Formula	Case	Method	Remark	Bader charge on the reacting O atom in the transition state [e]	Bader charge on the reacting Mo atom in the transition state [e]	Bader charge on the reacting C atom in the transition state [e]
amorphous SiO2 with 4.1 OH per nm²	reaction Mo(CO)6 → Mo(CO)5* + CO at a full inhibitor layer of acetic acid (bound by AcOH + OH* → C2H3O2* + H2O; 3.4 per nm²), less one molecule per cell,, 1.45 nm² cell	r²SCAN+rVV10	one patch of a glass that a learned potential made; the slab has a lower form	-1.67	1.42	1.19